DFT results

* otherwise H-passivated Si(001)-(2×1) surface, band of the antisymmetric Si-H stretch of SiH2 bonded to Ge and Si (one mode per cell) at the reacting site after the step Si2H6(g) → Si2H5* + H* (at the two atoms of one dimer (bare Si and bare Ge)), supercell cross-section 2.4 nm²: rev-vdW-DF2 (remark: the product may have lower forms) average bond length for the stretching mode 1.499 Å
* α-cristobalite SiO2(101) slab bearing 4.9 NH2 per square nanometer of surface, band of the antisymmetric Si-N stretch of NH bonded to two Si (one mode per cell) at the reacting site after the step N-H* + SiMe3(NMe2) → N-SiMe3* + HNMe2, supercell cross-section 1.6 nm²: PBEsol (remark: one of several forms of this termination; the product may have lower forms) average bond length for the stretching mode 1.724 Å